Simulation summary

otherwise pristine GaP(001)-2×4 in the mixed-dimer model, reaction CH3* → CH3(g) (desorption of a radical) at a surface Ga atom, with a bare neighbouring P atom, 2.36 nm² surface cell
functional: r²SCAN+rVV10
length of the Ga-C bond before it breaks: 1.97 Å